First-principles data

With HISS, we obtain for H interstitial close to the Ge(001)/GeO2 interface (0.3 Å into the amorphous GeO2 from interface 2, bonded to 1 O at charge +1, bonded to 1 Ge at charge -1) (remark: one site in one model; a metastable level in HSE06; its rebonding leaves an atom further out short of a bond; the same calculation in HSE06 missed its lab check) an E_t − E_v (0/-1), Ge of 0.59 eV.

With hybrid DFT (HSE06), we obtain for La on Zr's site next to W on Hf's site in HfZrO4 [Pc] (polar orthorhombic phase, Hf and Zr in alternate (001) planes, charge -3, spin 1, about C1 symmetry, nucleus: Zr with 7 O at 2.06 to 2.22 Å, 3.46 Å from the atom with the most spin) (remark: hardly checked against measurements for such a metal; the isotropic part is numerically unsure by about 3 MHz; the isotropic part lacks core polarization) a ⁹¹Zr Fermi contact term A_iso of -7.82 MHz.

Calculations on the gas-phase ligand exchange Cu(dmap)2 + Zn(C2H5)2 → Cu(C2H5)(dmap) + Zn(C2H5)(dmap) (dmap: 1-dimethylamino-2-propoxide) with ωB97X-D3(BJ) yield a ΔS‡(298 K, 1 bar) relative to separated reactants on the doublet surface of -205.0 J/(mol K) and a ΔZPE‡ (doublet, relative to separated reactants) of 1.3 kJ/mol.

With DFT (r2SCAN), we obtain for an O atom (bonded to 3 In; 2.61 Å from the defect) at an O vacancy with one H 3.7 Å away (charge -1; as H on metal; the missing O was bonded to 1 In and 2 Ga; the metals nearest to the vacant site are In at 1.5 Å, In at 2.0 Å, In at 2.4 Å, In at 3.3 Å and Ga at 3.3 Å) in amorphous In-Ga-O with In:Ga = 1:1 (remark: not checked against measurements; a learned potential made the glass; it may ionize in a larger cell; metals trap two of the electrons, and in HSE06 such forms are almost never as stable as charge +1; without the cell's charged background, about 0.2 eV higher per unit of positive charge; with the core hole its sign may differ) an initial-state contribution to the O 1s binding energy shift from the average over O atoms in the defect-free film of -0.24 eV and an initial-state oxygen 1s core-electron binding energy minus that of the same atom without the defect of -0.04 eV.

With DFT (r2SCAN), we obtain for a Si dangling bond (backed by two Si and one Ge, a centre of the Pb family) near the interface of SiO2 on Si0.5Ge0.5(001) pseudomorphic to Si (0.9 Å into the Si0.5Ge0.5 from interface 1, total charge 0, reaction: Si-H → bare Si + H on a nearby anion) (remark: one path at one site in one model; the same calculation in HSE06 missed its lab check) a forward activation energy of 2.05 eV, a reverse barrier of 0.04 eV and a ΔE_rxn of 2.00 eV.

With r2SCAN+rVV10, we obtain for the band of the O-H stretch of hydrogen-bonded OH bonded to two Al (one mode per cell) at the reacting site after the step O-H* + SiH3(NSi2H6) → O-SiH3* + disilazane on hydroxylated α-Al2O3(0001), with 15.3 bridging OH per nm² (1.4 nm² cell) (remark: the product may have lower forms) an average length of the stretching bonds of 0.960 angstrom, a Cartesian interatomic force constant along the bond of 48.7 eV/Å² and a hydrogen-bond length from H to H of 1.77 Å.

With LAK on r2SCAN geometries, we obtain for a Zn atom (bonded to 5 O; to 4 O without the defect; 2.41 Å from the defect) at an O vacancy holding two H (charge +2; as one H on metal and a hydroxyl; the missing O was bonded to 4 Zn; nearest metals Zn at 1.8 Å, Zn at 1.9 Å, Zn at 2.1 Å, Zn at 2.4 Å and Zn at 3.4 Å) in amorphous Ga-Zn-O with Ga:Zn = 1:2 (remark: such values missed their lab check; a learned potential made the glass) a nuclear quadrupole coupling constant C_Q of ⁶⁷Zn of -15.6 MHz.

Calculations on Mn replacing Si at the Σ = 3 (112)[1-10] symmetrical tilt grain boundary in C1 (fluorite) CoSi2 (0.96 solute atoms per nm²) with LDA + Landauer transport (remark: the same calculation in r2SCAN missed its lab check on pure metals' clean boundaries; what a magnetic solute adds depends strongly on the functional; may not be converged) yield a specific resistance for spin-up electrons of 3.23 fΩ m² and a specific resistance for spin-down electrons of 3.61 fΩ m².

With HSE06-D3//r2SCAN+rVV10, we obtain for WCl5 adsorbed on bare β-Si3N4(0001) (coverage 0.67 per nm², intact) (remark: not checked against measurements; partly dissociated, with a bond stretched by over 18%; the surface is metastable, as it has a lower form) an E_ads (negative for stable adsorption) of -5.62 eV.

With r2SCAN+rVV10, we obtain for the ligand transfer F* + SiBr4 → Br* + SiFBr3, which hands Br to a top Hf atom (originally bonded to 5 F and 3 O) on F-covered monoclinic HfO2(-111), 18.3 F atoms/nm² (1.31 nm² cell) (remark: the starting site has a lower form; the surface is metastable, as it has a lower form) a r(Br-Hf) at the TS, bond formed of 2.81 angstrom, a r(Si-F) at the TS, bond formed of 1.83 angstrom, a r(Si-Br) at the TS, bond broken of 2.55 angstrom, a F-Hf distance at the transition state, a bond that the reaction breaks, shorter of two of 2.13 angstrom, a r‡(F-Hf), longer of two cleaved bonds of 3.47 angstrom and a lower bound on the imaginary frequency of the transition state of 26 1/cm.

With hybrid DFT (HSE06), we obtain for oxygen interstitial near the heterointerface of an amorphous Al2O3 film on amorphous In3GaZn2O8 (2.4 Å into the amorphous In3GaZn2O8 from interface 1, bonded to 2 Ga + 1 O at charge +2, bonded to 2 Ga + 1 Zn at charge -2) (remark: one site in one model; shallow levels aren't counted; the defect moves or rebonds away from this site; its depth differs with its charge) a preferred charge state for a Fermi level at the valence band top of amorphous In3GaZn2O8 of 2 e and an equilibrium charge state at E_F = E_C in a-In3GaZn2O8 of -2 e.

Calculations on the reaction GaH(g) + H* → GaH2* (insertion in a surface bond) at a surface N atom on hydrogen-covered AlN(000-1) (H on three top atoms in four, 1.00 nm² cell) with RPBE//r2SCAN+rVV10 (remark: not checked against measurements) yield a binding energy before reaction (negative if bound) of -0.81 eV and an energy of reaction, from isolated reactants to product of -0.92 eV.

With DFT (r2SCAN), we obtain for vacancy-assisted Ir migration in RuTi [Pm-3m, cubic] (on Ru's site, paired with a vacancy of Ru) (remark: not checked against measurements) a binding energy of the solute–vacancy pair (positive values mean binding) of 0.21 eV.

Calculations on the reaction Si3H8* → SiH3SiH2SiH2* + H* on Si-terminated MnP-type RhSi(011) (axes b < a < c) precovered with 4.4 PF3 per nm² (1.58 nm² cell) with optB88-vdW//rev-vdW-DF2 (remark: the same calculation in rev-vdW-DF2 missed its lab check on clean surfaces' barriers; it may split as it lands; the saddle has no imaginary mode on a rigid slab) yield a barrier height from the adsorbed reactant to the transition state of 0.16 eV.

Calculations on Co on the Si site (Co_Si) in sinoite (Si2N2O) (charge +1, spin 3, about C1 symmetry, nucleus: Si with 1 O at 1.63 Å and 3 N at 1.71 Å, 3.18 Å from the atom with the most spin) with DD-PBE0 on HSE06 geometries (remark: the isotropic part lacks core polarization) yield an A_iso(²⁹Si) of -1.88 MHz and an anisotropic ²⁹Si hyperfine constant b (A∥ = a + 2b) of -0.75 MHz.

With PBEsol on HSE06 geometries, we obtain for a complex of C on the N site and C on the N site (C_N–C_N) in c-BN (charge -1, spin 1/2, about C2v symmetry, nucleus: B with 3 N at 1.56 to 1.59 Å and 1 C at 1.61 Å, 1.61 Å from the atom with the most spin, mean of 2 alike) an isotropic ¹¹B hyperfine coupling constant of 35.4 MHz, an axial part b of the boron-11 hyperfine tensor (where A∥ = a + 2b) of 7.44 MHz, an e²qQ/h for ¹¹B of -0.92 MHz and a Voronoi spin population of the atom of 0.065 electrons.

Calculations on Y on the Si site (Y_Si) in zinc blende Si0.5Ge0.5 (an ordered alloy, charge 0, spin 1/2, about Cs symmetry, nucleus: Ge with 4 Si at 2.40 to 2.42 Å, 3.24 Å from the atom with the most spin) with DD-PBE0 on HSE06 geometries (remark: sensitive to the k-mesh; rough, as it's sensitive to the k-mesh; the isotropic part lacks core polarization) yield an isotropic ⁷³Ge hyperfine constant of -9.41 MHz and a ⁷³Ge axial hyperfine parameter b (defined by A∥ = a + 2b) of -0.83 MHz.

With PBEsol at r2SCAN's lattice, we obtain for Al on Y's site in cubic Y2O3 [Ia-3] (charge -1, C1 but nearly C2 symmetry) an interatomic distance d_Al–O from the defect Al, averaged over 4 adjacent O atoms of 1.881 angstrom.

With r2SCAN+rVV10, we obtain for the reaction BH3(g) + H* → BH2* + H2(g) (exchange with a surface group; the two bonds swap partners) at a surface Sn atom next to Ge on hydrogen-terminated Ge(001)-2×1 surface (2.56 nm² cell) (remark: not checked against measurements; no saddle was found) a barrier height referenced to the adsorbed state of 1.03 eV.

Calculations on a single cobalt adatom on one pseudomorphic layer of Co on Ru(0001) with DFT-PBEsol (remark: the added element's arrangement is assumed) yield a shortest distance to an Co atom at the transition state of the lowest-barrier hop of 2.16 angstrom, a height above the topmost atom of the clean surface at the saddle point of the lowest-barrier hop of 1.44 angstrom, a q_Bader(TS), lowest-barrier hop of -0.01 e and a size of the adatom's Hirshfeld spin moment at the activated state of the easiest hop of 2.10 μB.

Calculations on the reaction S-S + H2O → S-OH + H-S of one molecule with one S-S bond in non-crystalline GeS2 (at one 2.06 Å bond picked for a low transition state, with the attacked S bonded to 1 S and 1 Ge, and the leaving S to 1 S and 1 Ge at an angle of 106° to the bond) with PBE0-D3(BJ) on r2SCAN+rVV10 geometries (remark: barely checked against measurements; a learned potential made the glass; other bonds change too; probably about 0.2 eV too low, to judge by coupled cluster on molecules) yield a transition state energy E_TS (referenced to the free gas and pristine glass) of 2.07 eV and an activation barrier ΔE‡ referenced to the molecule's most stable precursor state at the bond of 2.35 eV.

Calculations on polar Pca2₁ HfO2 with cation-site fractions of 6.25% Ba and 12.5% Ta (stress-free, one quasi-random Hf26Ta4Ba2O64 cell) with DFT (LDA) (remark: not checked against measurements) yield a unit-cell parameter a of 5.215 angstrom, a b-axis length of 5.020 angstrom and a c of 5.021 angstrom.

With rev-vdW-DF2, we obtain for the reaction TaCp(NH)* → Ta(NH)* + (Cp)* on N-terminated ε-TaN(10-11) (remark: the saddle has no imaginary mode on a rigid slab; a much lower path may exist) a Ta-C bond length in the transition state (breaking bond) of 3.51 angstrom, a net Bader charge on the adsorbate in the activated complex of -1.26 e and a zero-point energy correction to the forward activation energy of -0.07 eV.

With DD-PBE0 on HSE06 geometries, we obtain for Li on Zn's site next to N on O's site in wurtzite ZnO [P63mc] (charge -1, spin 1/2, about C3v symmetry, nucleus: Li with 3 O at 1.92 Å and 1 N at 2.32 Å, part of the defect, 2.32 Å from the atom with the most spin) an isotropic hyperfine constant a(⁷Li) of 7.79 MHz, a dipolar HFCC A_dip of ⁷Li (A∥ = A_iso + 2A_dip) of 3.41 MHz, a ⁷Li quadrupole coupling constant (QCC) of -0.28 MHz and a Voronoi spin population of the atom of 0.040 electrons.

With r2SCAN+rVV10//rev-vdW-DF2, we obtain for CH3CH2OH(ad) → CH3CH2O(ad) + H(ad) on EtCp/Mo(110) (EtCp precoverage 2.3 × 10¹⁴ cm⁻²) (1.75 nm² cell) (remark: the same calculation in rev-vdW-DF2 missed its lab check on clean surfaces' barriers; it binds differently on the clean surface; the clean surface's cell may differ in width) a transition-state destabilization relative to the clean surface, both energies referenced to the gas (positive = less stable) of 0.44 eV.

Calculations on a Ga atom (bonded to 4 N at 1.87 to 1.99 Å; 3.0 Å from the defect's centre; 1.4 Å into the GaN from the interface at the N face (000-1) of GaN) at a Si dangling bond (backed by three N) (charge 0; spin moment 1 μB; 1.0 Å into the amorphous Si3N4 from the interface at the N face (000-1) of GaN) in a stack of Si3N4/GaN (polar faces) with PBEsol ΔSCF on HSE06 geometries (remark: atoms' shifts narrowly missed their lab check; one small model of the interface) yield an initial-state term of the Ga 2p XPS chemical shift, measured from the mean peak position within the GaN layer of the defect-free model of 0.01 eV and a Ga 2p core-level shift due to final-state screening, measured from the interior average of the GaN with the defect absent of -0.01 eV.

With HSE06-D3(BJ)//r2SCAN+rVV10, we obtain for the reaction OH* + HCOOH → O2CH* + H2O (surface group's replacement) on a-InGaZnO4 (6.9 OH/nm²) (1.16 nm² cell) (remark: not checked against measurements; no saddle was found; one patch of a glass that a learned potential made; the barrier from the intact adsorbed state is unknown) an overall energy barrier including desorption (largest rise from any state to a subsequent one) of 0.57 eV.

With r2SCAN with HSE06 band edges, we obtain for Te on the P site (Te_P) in ordered Ga0.25Al0.75P [P-43m, cubic] (an ordered alloy, with the pure elements as reservoirs) (remark: not checked against measurements) an E_form (E_F at midgap) of 0.69 eV and a stable charge state q at midgap E_F of 1 e.

With HSE06 on r2SCAN geometries, we obtain for an O atom (bonded to 3 In and 1 Ga at 2.12 to 2.20 Å) in amorphous In-Ga oxide (In:Ga = 1:2) (defect-free, quenched sample 5) (remark: such values missed their lab check; a learned potential made the glass) a ¹⁷O QCC (C_Q) of 2.35 MHz.

Calculations on InAs (F-43m) with Sb on 1.56% of the As sites (2.8×10²⁰ cm⁻³) (periodic array of neutral dopants, at the undoped r2SCAN+rVV10 lattice, no spin-orbit coupling) with TASK on r2SCAN geometries (remark: not checked against measurements) yield a M_rms·V_cell for dopant scattering of electrons (q = 0.45 Å⁻¹, states 1.25 eV from E_c) of 58 eV Å³.

Calculations on a Ga atom (neighbours O at 1.87, 1.90, 1.92 and 2.01 Å; H at 1.78 Å; nearest metal Ga at 3.13 Å; 1.78 Å from the defect) at an O vacancy with one H 4.2 Å away (charge -1; as H on metal; the missing O was bonded to 1 In and 2 Ga; the metals nearest to the vacant site are Zn at 1.7 Å, In at 1.8 Å, In at 2.3 Å, In at 2.4 Å and Ga at 3.5 Å) in In-Ga-Zn oxide (amorphous, 4:1:1 metal atomic ratio) with DFT (r2SCAN) (remark: such values missed their lab check; a learned potential made the glass; metals trap two of the electrons, and in HSE06 such forms are almost never as stable as charge +1) yield a quadrupole interaction constant C_Q of the ⁷¹Ga nucleus of 9.1 MHz and an asymmetry parameter η of the electric field gradient tensor of 0.53.

With r2SCAN-D4/SMD//B3LYP-D4 with no outer waters, we obtain for the aqueous conversion of [Co(C2H6NO)(H2O)4]²⁺ (octahedral, singlet, ligand bound by 1 alcohol O and 1 amine N) to [Co(C2H6NO)(H2O)4]²⁺ (octahedral, quintet, ligand bound by 1 alcohol O and 1 amine N) (ligand, in any protonation state: ethanolamine) (remark: not checked against measurements) a standard ΔG at 25 °C of 19.4 kJ/mol.